Computed values

1. YMnAl (space group Amm2): r2SCAN meta-GGA volumetric mass density 4.71 g/cc, ΔE vs. competing phases 24 meV per atom, cohesive energy 4.01 eV per atom, density of states at the Fermi level 0.62 per eV per atom
2. Br₅RbTl₄ (space group Cmcm): rev-vdW-DF2 volumetric mass density 6.30 g/cc, ΔE vs. competing phases 11 meV per atom
3. orthorhombic platinum monosilicide: DFT (PBE) volumetric mass density 12.04 g/cc, ΔE vs. competing phases -37 meV per atom, cohesive energy 5.71 eV per atom, density of states at the Fermi level 0.24 per eV per atom [lab value: density = 12.4 g/cm³ (300 K)]
4. Co₂FeMn₄ (space group I4/mmm): r2SCAN meta-GGA volumetric mass density 7.25 g/cc, cohesive energy 4.00 eV per atom, density of states at the Fermi level 0.42 per eV per atom